Compound; System; Method; Remark; Hf 4f7/2 binding energy (referenced to the vacuum level of the adsorbate-free surface, calibrated to one measured line) [eV]
(1̄11)-oriented monoclinic HfO₂ after surface hydroxylation (2.3 × 10¹⁴ terminal and 2.3 × 10¹⁴ bridging OH groups/cm²); "surface Hf atom (bonded to 6 O and H; 1.6 Å below the adsorbate-free surface's top heavy atom) beside the adsorbed product of the step O-SiH2(NHtBu)* + H2O → O-SiH2(OH)* + tBuNH2 (earlier: SiH2(NHtBu)2 binds at O-H and loses NHtBu as tBuNH2), adsorbed at an areal density of 0.76/nm²"; HSE06 ΔSCF on r2SCAN+rVV10 geometries; "its lab check passed, but had no case like this; its calibration, in a metal, may not carry over; the product may have lower forms; less sure for a transition metal in a compound"; 21.34